CuSc3O6 (R-3) was studied in r2SCAN meta-GGA, where its theoretical least direct gap equals 1.17 eV.
Within r2SCAN meta-GGA, ordered TlGaSe1.5S0.5 (#41) is found to have a shear modulus of 10 GPa and a Young's modulus of 26 GPa.
ThLi2Te3 (#70) was studied in r2SCAN meta-GGA, where its volume equals 30.0 Å³ per atom.
ordered YSc0.5In0.5N2 (#13) was studied in the study of doping limits (r2SCAN, against HSE06's band edges), where its p-type doping limit above the valence-band top equals 0.41 eV, its n-type doping limit below the conduction-band bottom equals -0.15 eV and its higher doping limit equals 0.41 eV.